[DFT-r2SCAN] BaLaZn₂Sb₂ in P3̄m1: DOS within ~0.2 eV of EF = 0.557 states/eV per atom, Drude plasma energy ħω_p averaged over directions = 2.920 eV, ħω_p,ab = 2.902 eV, Drude plasma energy ħω_p along the c axis = 2.956 eV, direction-averaged resistivity scaling figure of merit (ρ0λ) = 25.08 10⁻¹⁶ Ω m², in-plane ρ0 × λ (⊥ c) = 27.29 10⁻¹⁶ Ω m²
[DFT-r2SCAN] ZnCd₃Hg₂Se₄Te₂ in Cm: average distance from Cd to its 4 nearest neighbors = 2.693 Å, average distance from Zn to its 4 nearest neighbors = 2.584 Å
[DFT-r2SCAN] NaAlSe₂ in C2/c, (001)-plane biaxial strain: +0.8%: lowest zone-centre optic mode frequency (negative when imaginary) = 60.63 cm-1
[PET-MAD-S 1.6 (machine-learned potential)] Ra2CdSeO6 in Fm-3m: Hill-averaged shear modulus GH = 64.10 GPa, Young's modulus E in the Hill approximation = 161.0 GPa, elastic stiffness c11 = 185.1 GPa, elastic stiffness c12 = 72.15 GPa, elastic stiffness c44 = 69.77 GPa, VRH Poisson's ratio = 0.256
[v2-sregTM] ordered BaSi₀.₅Ge₀.₅ in Amm2: computed VBM–CBM gap = 0.0 eV
[LDA (VWN)] NaTbO₂ in I4₁/amd, +1% biaxial strain parallel to (001), zero out-of-plane strain: net magnetic moment μ = 1.5 μB/atom
[MACE-MPA-0 (machine-learned potential)] Hf₂NbC₃ in P3̄m1, [0001] axis strained uniaxially by +1.6%: volume = 12 Å³/atom
[r2SCANh+SOC] Rb₂AsPSe₆ in Imm2: computed VBM–CBM gap = 1.4 eV
[DFT-PBEsol] Mg₃BN₃ (magnesium boron nitride) in P4/mmm, Pmmm initial structure: formation energy = -0.9 eV/atom
[BLYP] NaIrS2 in R3m: volume = 19 Å³/atom
[DFT-PBEsol] Zr₃VC₂N₂ in P6̄m2: DOS within ~0.2 eV of EF = 0.374 states/eV per atom, Hill-averaged shear modulus GH = 149.5 GPa, Young's modulus E in the Hill approximation = 377.8 GPa, elastic stiffness c11 = 473.9 GPa, elastic stiffness c12 = 141.0 GPa, elastic stiffness c13 = 185.0 GPa
[r2SCAN-L] Ti5Mo3 in P4/mmm: DOS within ~0.2 eV of EF = 1.632 states/eV per atom